Computed values

crystal & space group & theory & remark & mixing energy relative to Pb2SO5 and Pb2TeO5 in the C2/m structure [meV/atom] \\
\hline
monoclinic Pb4TeSO10 & Cm & AM05 & doubtful: it includes the strain energy of another functional's geometry & 13.72 \\